Task: estimate the r2SCAN result for ordered Na0.5Li0.5Cl (Amm2).
Answer: density 1.765 g/cm³, mean distance to the nearest neighbour 2.602 Å, mean distance from Li to its 5 nearest neighbours 2.640 Å and mean distance from Na to its 5 nearest neighbours 2.640 Å

Q: What does PBEsol give for CSi5 (P3m1)?
A: The elastic Debye temperature is 615.6 K.

Task: estimate the r2SCAN result for ordered Ga0.5Al0.5As0.75Sb0.25 (C2) (-1% biaxial strain parallel to (001)) (remark: without LO-TO splitting).
Answer: highest zone-center phonon frequency 361 cm⁻¹

Task: estimate the r2SCAN result for VMo (Cmmm).
Answer: density 8.438 g/cm³, mean distance to the nearest neighbour 2.612 Å, lattice constant a 3.075 Å, lattice constant b 4.451 Å, lattice constant c 4.224 Å and mean distance from the Mo site to its 12 nearest neighbours 2.795 Å

Q: What does r2SCAN give for MnPt (R-3m) (remark: not the ground state; doubtful; without LO-TO splitting)?
A: The highest zone-center phonon frequency is 302 cm⁻¹.

Q: What does PBEsol give for KFrI2 (R-3m) (-3% biaxial strain parallel to (0001))?
A: The lowest optical phonon at the zone centre (negative if imaginary) is 46.31 cm⁻¹, the mean electronic relative permittivity is 3.051, the long-wavelength refractive index (mean over directions) is 1.747 and the birefringence (extraordinary less ordinary index) is 0.029.

Task: estimate the r2SCAN result for AlMo4Ti5 (P4/mmm).
Answer: density 6.811 g/cm³, mean distance to the nearest neighbour 2.714 Å, lattice constant a 3.195 Å, lattice constant c 15.52 Å and mean distance from the Mo site to its 8 nearest neighbours 2.728 Å

Q: What does HISS give for Zn3PbSe3Te (P3m1)?
A: The volume is 27.1 Å³ per atom.

Task: estimate the DSH result for HgKLiTe (F-43m).
Answer: calculated smallest direct gap 1.735 eV

Task: estimate the LDA result for K2RbLaI6 (R3) (remark: doubtful: it includes the strain energy of another functional's geometry).
Answer: formation energy -1.79 eV per atom

Q: What does r2SCAN give for BaTa2O6 (C2/m)?
A: The mean electron effective mass is 1.11 electron masses.

Task: estimate the HSE06 result for C54 TiSi2 (+1.6% biaxial strain parallel to (100)).
Answer: calculated band gap 0.00 eV
Experiment gives unstrained TiSi2 (face-centred orthorhombic, Fddd) a band gap of 0 eV (a metal, no gap).

Task: estimate the optB88-vdW result for ordered AlP0.25As0.25Sb0.5 (R3m).
Answer: calculated smallest direct gap 0.504 eV

Task: estimate the r2SCAN result for Ga2NP (R3m) (+1.5% biaxial strain parallel to (0001)).
Answer: lowest optical phonon at the zone centre (negative if imaginary) 71.79 cm⁻¹

Q: What does SevenNet-l3i5+D3(BJ) (machine-learned potential) give for PNO2F6 (C2/m) (under 1 GPa pressure)?
A: The volume is 11.7 Å³ per atom.

Task: estimate the r2SCAN result for MoCrN (P4/nmm) (on the lattice of NbCrN).
Answer: mean distance to the nearest neighbour 2.044 Å and mean distance from the Mo site to its 5 nearest neighbours 2.183 Å

Task: estimate the PBEsol result for ScAl5N6 (P3m1) (+3% biaxial strain in the (0001) plane, other dimensions held).
Answer: calculated smallest direct gap 3.073 eV

Task: estimate the rVV10 result for ZrPtSe2Te2 (C2/m).
Answer: calculated band gap 0.00 eV

Task: estimate the LDA result for TiNbHfN3 (P312).
Answer: density of states within about 0.4 eV of the Fermi level 0.529 states/eV per atom

Task: estimate the PBEsol result for FeLa3Sb (P4mm).
Answer: lowest optical phonon at the zone centre (negative if imaginary) 40.65 cm⁻¹

Q: What does r2SCAN+D3(BJ) give for Mg4CsPAs2 (P4/mmm) (under 4.5 GPa pressure) (remark: without LO-TO splitting)?
A: The highest zone-center phonon frequency is 352 cm⁻¹.

Q: What does HSE06+D3 give for ordered Ti0.25Zr0.75S0.25Se1.75 (P3m1) (under biaxial strain of +1% in the (0001) plane, other dimensions fixed)?
A: The calculated smallest direct gap is 0.956 eV, the energy relative to the unstrained cell is 2.187 meV/atom and the mean in-plane stress, positive in tension is 1.384 GPa.

Q: What does r2SCAN give for BiSn2Zn2P2As (C2)?
A: The bulk modulus is 59 GPa.

Q: What does PBEsol give for SnGaLa2 (Amm2) (in the unit cell of Sr2GaSn)?
A: The resistivity at 300 K is 106.5 μΩ cm.

Q: What does HSE06 give for GaO (Immm)?
A: The calculated band gap is 3.07 eV.

Task: estimate the r2SCAN result for VWZrN2 (Cc).
Answer: resistivity at 300 K 59.8 μΩ cm

Q: What does r2SCANh give for BeMgGe2P4 (I-4)?
A: The volume is 19.6 Å³ per atom.

Task: estimate the Stillinger-Weber (force field) result for Zn2CdSeTe2 (P2) (+2.4% uniaxial deformation along [010], cell otherwise fixed) (remark: doubtful: it relaxed to a cell whose proportions differ from the given one's by over 8%).
Answer: energy relative to the unstrained cell 5.516 meV/atom and uniaxial stress, positive in tension 2.717 GPa

Q: What does r2SCAN give for ScAl3O6 (R-3)?
A: The density is 3.815 g/cm³, the mean distance to the nearest neighbour is 1.870 Å, the lattice constant a is 8.298 Å, the lattice constant c is 9.719 Å and the mean distance from the Al site to its 6 nearest neighbours is 1.976 Å.

Q: What does HSE06 give for Al8NiZr2 (P4/mmm) (remark: without LO-TO splitting)?
A: The highest zone-center phonon frequency is 382 cm⁻¹.

Q: What does PBEsol give for TiPd2 (Immm)?
A: The formation energy is -0.64 eV per atom.

Q: What does HSE06 give for K4SSe (R-3m)?
A: The calculated band gap is 3.18 eV.